We ran HSE06-D3(BJ)//r2SCAN+rVV10 with a CCSD(T) cluster correction on the reaction O-GaEt2* + N2O → O-GaEt(OEt)* + N2 (oxidant's insertion; following O-H* + GaEt3 → O-GaEt2* + C2H6; the grafted Ga is bonded to one O and one OH of the surface) on α-cristobalite SiO2(101) surface with 4.9 single silanol groups/nm² (1.63 nm² cell) (remark: not checked against measurements) and found that its energy barrier relative to the adsorbed reactants is 2.00 eV, its E(TS) − E(separated reactants) is 1.74 eV, its reverse barrier from the adsorbed products is 5.65 eV and its overall kinetic barrier (largest E_later − E_earlier over all pairs of states, counting desorption) is 2.00 eV.